DFT results

NaLuBi2O6 (space group R3)
functional: HSE06
theoretical minimum vertical band gap: 1.800 eV

Sr3Ta2O8 (space group R-3m)
functional: PBEsol
remark: doubtful
hole eff. mass (directional harmonic avg.): 2.143 m₀

Rb2PdF2Br2 (space group Pmm2)
functional: r2SCAN
mean atomic volume: 27.7 Å³ per atom

Na2PbSe2O8 (space group R-3m)
functional: MACE-MPA-0 (machine-learned potential)
lowest zone-center optical phonon frequency (negative if imaginary): -65.37 cm⁻¹

cobalt phosphosulphide (CoPS) (space group Pmn21), -2% strain applied along the [100] axis
functional: PET-OMat-S (machine-learned potential)
lowest zone-center optical phonon frequency (negative if imaginary): 192.3 cm⁻¹

SrMn2Sb2 (space group P-3m1)
functional: HSE06
remark: not the ground state; doubtful: it relaxed to a cell whose proportions differ from the given one's by over 8%; without LO-TO splitting
ω_max(Γ): 177 cm⁻¹

TiAlH6 (space group R-3)
functional: PET-OMat-S (machine-learned potential)
remark: doubtful: it relaxed to a cell whose proportions differ from the given one's by over 8%
incompressibility: 34 GPa

ordered Mg2Pd3Sb0.5As0.5 (space group C2/m)
functional: PBEsol
mean atomic volume: 15.9 Å³ per atom

BiSbIn2O6 (space group Pmn21), +1% uniaxial strain along [001]
functional: HSE06
theoretical band gap: 3.12 eV

CuAlSeS (space group Cc)
functional: Hartree-Fock
S-wave velocity of the polycrystalline material: 2.798 km/s
elastic Debye temperature θD: 326.2 K

ScRhGe (space group P-62m)
functional: LDA
DOS within ~0.2 eV of EF: 0.422 states/eV per atom

KPdO6Br (space group P312)
functional: mBEEF
remark: doubtful
hole eff. mass (directional harmonic avg.): 4.236 m₀